Simulation summary

CsSbF₆ (145̄0) surface (#148) by r2SCAN -> surface energy γ 0.12 J/m²